First-principles data

BaIn<sub>2</sub>O<sub>4</sub> in P2<sub>1</sub>/m, monoclinic, -0.8% biaxial strain in the (100) plane
functional: DFT (PBEsol)
electron effective mass: 0.32 mₑ